DFT results

According to r²SCAN+rVV10, Ti3TeSe6 [#164] has a density of states at the Fermi energy of 0.30 per eV per atom. According to r²SCAN, Mg3PdAg2 [P-3m1] has a stiffness coefficient c11 of 140 GPa, a stiffness coefficient c12 of 56.8 GPa, a stiffness coefficient c13 of 43.7 GPa, a stiffness coefficient c33 of 154 GPa, a stiffness coefficient c44 of 27.4 GPa and a stiffness coefficient c14 of -18.5 GPa. According to r²SCAN, Hf2RuRh [#51] has a ⟨V_Bader⟩(Hf) of 13.1 Å3, a ⟨V_Bader⟩(Ru) of 21.0 Å3 and a ⟨V_Bader⟩(Rh) of 20.9 Å3. According to r²SCAN+SOC, RaSr4Cl10 [#166] has a spin splitting of the valence band of 0.00 meV, a linear spin-splitting coefficient for holes of 0.00 eV Å, a SOC-induced conduction-band spin splitting of 0.00 meV and a spin-splitting coefficient αCB of 0.00 eV Å. At the HSE06 level, CsMnCrF6 [#149] shows a theoretical band-gap energy of 5.05 eV. At the HSE06 level, K4BaNp3O12 [#229] shows a theoretical band-gap energy of 3.55 eV. According to r²SCAN, TlCu2S2 [I4/mmm] has a B0 of 47 GPa. According to r²SCAN, La3AuIn2 [P4/mmm] has a bare plasma frequency ωpl of 3.76 eV, a square root of the mean-square Fermi velocity of 4.56 ×10⁵ m/s, a ρλ of 18.7 ×10⁻¹⁶ Ω m², a lowest free-carrier plasma energy of 3.67 eV, a maximum plasma frequency of 3.95 eV and a ρ × λ (best axis) of 16.3 ×10⁻¹⁶ Ω m². According to r²SCAN, Ta3BC2 [#139] has a bare intraband plasma frequency ħω_p of 6.61 eV, a minimum principal-axis bare plasma energy ħω_p,min of 6.42 eV, a lowest bulk plasmon energy of 23.43 eV, a solar absorptance of an opaque sample of 44 %, a daylight transmission at 10 nm thickness of 40 % and a hyperbolic bandwidth of 0.00 eV. At the r²SCAN+rVV10 level, Y3Te2Se [#12] shows a minimum yttrium–selenium bond distance d_min of 2.83 Å and a minimum yttrium–tellurium bond distance d_min of 3.02 Å. According to r²SCAN+rVV10, Cs4Pr6OsI13 [#12] (remark: 4f levels left out; 4f moments left out) has a first-order pressure coefficient of the electronic gap of -80.7 meV/GPa, a theoretical hydrostatic deformation potential of the gap (dE_g/dlnV) of 1.42 eV, a theoretical direct band gap deformation potential ∂Eg,dir/∂ln V of 0.80 eV, a d ln μ/d ln V of the magnetic moment μ of 0.37 and an inverse volume compressibility of 17.6 GPa. At the r²SCAN level, Y2CrPt4Ge3 [P-4m2] shows a highest spin moment in any atom-centred sphere of 3.14 μ_B. At the r²SCAN+rVV10 shifted to the HSE06 gap level, Ba6Rh2PBr3 [#12] shows a refractive index extrapolated to infinite wavelength of 2.88, a clamped-ion dielectric permittivity ε(∞) of 8.29, a RI at 589 nm of 3.29, a birefringence in the long-wavelength limit of 0.155, a birefringence Δn at 589 nm of 0.081 and a photon energy hν at the 1 per micron onset of direct absorption of 1.48 eV. At the r²SCAN+rVV10 level, BaSrZn3 [#63] shows a B0 of 21 GPa. At the r²SCAN+rVV10 level, C20H10CoN12 [#2] shows a mean Bader charge on cobalt atoms of 1.46 e, a mean Bader charge on carbon atoms of 0.40 e, a mean Bader charge on nitrogen atoms of -0.94 e and a mean Bader charge on hydrogen atoms of 0.17 e. At the r²SCAN level, Ti4CrRh3 [#123] shows a B0 of 184 GPa.